We ran r2SCAN meta-GGA on the (101) surface plane of AlTi2AsO8 [C222, #21] and found that its surface formation energy is 0.92 J m⁻².
When the (10-13) surface plane of palladium platinum telluride PdPt2Te3 [P6_3/mmc, #194] is calculated with r2SCAN+rVV10, the surface formation energy is 0.60 J m⁻².
We ran HSE06 hybrid DFT on BeNb2SiO8 [I-4m2, #119] and found that its formation energy from the elements is -2.72 eV atom⁻¹.
We ran HSEsol on HgBe3Te4 [C2] and found that its magnetic moment is 0.00 μB/atom.